Computed values

Crystal	Symmetry	Functional	Remark	Calculated direct band gap [eV]
BaHo2BeO5	P4/mbm	DFT-HSE06	4f levels left out	4.43
hexagonal CsAs4O6I	P6/mmm	DFT-HSE06	-	4.10